When GeSi₂N₄ (P2₁/m) (under an applied pressure of 15 GPa) is calculated with GFN1-xTB (tight binding), the hole mass (harmonic mean over directions) is 2.122 m_e.

We ran PBEsol on GeSi7 (P-4m2) and found that its elastic constant C33 is 147.9 GPa, its elastic constant C44 is 71.72 GPa, its Poisson's ratio (Hill average) is 0.223, its Vickers hardness (empirical estimate) is 9.062 GPa, its longitudinal speed of sound in a polycrystal is 7.890 km/s and its transverse speed of sound in a polycrystal is 4.710 km/s.

We ran PBE+U on La₄MnO₇ (P6₃mc) and found that its lattice constant a is 8.550 Å and its lattice constant c is 6.160 Å.

We ran PBE on Au2HgSn (P-6m2) (at 0.5 GPa) and found that its density of states within about 0.4 eV of the Fermi level is 0.357 states/eV per atom.